r2SCAN meta-GGA predicts that the (010) surface plane of titanium palladium silicide (TiPdSi₂) in Pmn2₁, orthorhombic (11.4 Å thick film) has a density of states within about 0.2 eV of the Fermi level of 0.548 states/eV per atom.
r2SCAN meta-GGA gives SnSi₂Ge₃ in Cm, monoclinic a formation energy of 0.07 eV/atom.
MACE-MPA-0 (machine-learned potential) gives a neutral Ti-on-Ge antisite in TiNiGe in Pnma (24-atom cell, from the pure elements) a formation energy of 2.44 eV.
r2SCAN meta-GGA predicts that the (110) surface plane of Ti₂CN in P4/mmm, tetragonal (8.6 Å thick film) has a surface energy of 1.56 J/m2.
GGA-PBEsol gives the neutral Va(Al) defect in gallium aluminum phosphide (GaAlP₂) in R3m, rhombohedral (28 atoms/cell) a mean outward shift of the defect site's first shell of neighbours of -0.022 Å and a largest shift of a host atom of 0.554 Å.
r2SCAN+D3(BJ) predicts that a free-standing 2D crystal of niobium tin sulfide (NbSnS₄) in P2/m, monoclinic (4-layer-thick film) has a density of states within about 0.2 eV of the Fermi level of 0.425 states/eV per atom.
DFT-LDA gives a free-standing 2D crystal of W₂S₃Se in Pmn2₁, orthorhombic (2-layer-thick film) a hole mass (harmonic mean over directions) of 0.955 m_e.
GGA-PBE gives the (10-11) surface of Y2TeO6 in R-3 (4.9 Å film) an electron affinity of 2.93 eV.
r2SCAN meta-GGA gives diamond-cubic Ge in Fd-3m a lattice constant a of 5.675 Å. In the lab, it shows a = 5.658 Å (diamond, 298 K).
AM05 gives chromium iron nickel sulfide (CrFeNi₄S₈) in F4̄3m, cubic (remark: doubtful: it includes the strain energy of another functional's geometry) a formation energy of -0.38 eV/atom.
GGA-PBEsol gives the (112̄0) surface plane of Nb₂SC MAX phase (6.5 Å thick film) a work function of 4.10 eV.
SevenNet-0 (machine-learned potential) predicts that the (010) surface plane of magnesium zinc oxide (MgZnO₂) in Cm, monoclinic (8.2 Å thick film) has a surface energy of 1.13 J/m2.
HSE06@PBE predicts that a sheet of Sn2S3Se in C2/m (1 layer) has an electron affinity of 5.01 eV.
DFT-LDA gives Cd2Hg2Zn4P4BrCl3 in Fmm2 (remark: doubtful: it includes the strain energy of another functional's geometry) a formation energy of -0.45 eV/atom.
r2SCAN meta-GGA predicts that the Zn(Ga) defect (next to 3 As and 1 Sb) in Ga₃AsSb₂ in P3m1, trigonal (substituted fraction x = 1/12) has a density of states within about 0.4 eV of the Fermi level of 0.134 states/eV per atom.
GGA-PBEsol gives the (11-20) surface of CoCu in P-6m2 (4.9 Å film) a net magnetic moment of 0.86 μB/atom.
r2SCAN meta-GGA predicts that YNi₂Pt₃ intermetallic in Cmmm, orthorhombic has a density of states within about 0.4 eV of the Fermi level of 0.735 states/eV per atom, a spin polarisation near the Fermi level of -25.83 % and a largest spin moment on one atom of 0.612 μB.
GGA-PBEsol gives the (010) surface plane of FeAsCl in Pmn2₁, orthorhombic (17.2 Å thick film) (remark: doubtful: the gap is so narrow that the bands may be crossed or inverted) a calculated smallest direct gap of 0.197 eV.
GGA-PBE predicts that L12 NiFe₃ (remark: doubtful: the cell and its end members may not have kept one structure) has an energy of mixing from Ni and Fe in the Fm-3m structure of -60.01 meV/atom.
GGA-PBE predicts that a slab model of the (100) surface of vanadium oxide (VO₂) (thickness t ≈ 11 Å) has a work function of 5.63 eV.
Tersoff (force field) predicts that SiGe2 in C2221 has an energy of mixing from Ge and Si in the P43212 structure of 18.47 meV/atom.
GGA-PBEsol gives the (010) surface plane of AlInPAs in Cc, monoclinic (4.1 Å thick film) an ionization energy of 5.56 eV.
GGA-PBE predicts that a neutral Na interstitial in Na5CoSO2 in P4/mmm (36-atom cell) (remark: doubtful: the moment doesn't fit the electron count, so bands are partly filled on this k-mesh) has a net spin moment of the cell of 7.588 μB and a largest spin moment on one atom of 1.686 μB.
PBE+D3(BJ) predicts that a free-standing 2D crystal of vanadium tin sulfide (VSnS₄) in P2/m, monoclinic (2-layer-thick film) has a mean distance to the nearest neighbour of 2.390 Å, a height between the outermost atoms of 8.421 Å and a mean spacing of the layers of 5.505 Å.
r2SCAN meta-GGA gives the (100) surface of Ni2GeSi in P21 (18.2 Å film) a work function of 4.66 eV.
GGA-PBE predicts that the (112̄0) surface plane of InAuPdSn intermetallic in P3m1, trigonal (6.3 Å thick film) (remark: doubtful: it includes the strain energy of another functional's geometry) has a surface energy of 0.72 J/m2.
HSEsol predicts that In4P3As in I212121 has a calculated band gap of 0.81 eV.
GGA-PBEsol gives the Ga(Ti) defect in tausonite (TiSrO₃) (substituted fraction x = 1/7) a substitution energy of 5.72 eV.
r2SCAN meta-GGA predicts that the (0001) surface plane of LiHg₃ intermetallic in P6₃/mmc, hexagonal (4.8 Å thick film) has a surface energy of 0.44 J/m2.
r2SCAN meta-GGA predicts that BiSi₂NbO₈ in I4̄m2, tetragonal has a hole mass (harmonic mean over directions) of 0.578 m_e.
GGA-PBE gives the (112̄0) surface plane of rubidium thallium tin fluoride (RbTlSnF₆) in P3m1, trigonal (12.4 Å thick film) a surface energy of 0.18 J/m2.
GGA-PBE predicts that the (110) surface of SiO2 in I-4 (6.2 Å film) has an electron affinity of 4.35 eV. Experiment gives SiO2 (amorphous) an electron affinity of 0.9 eV (300 K, approximate).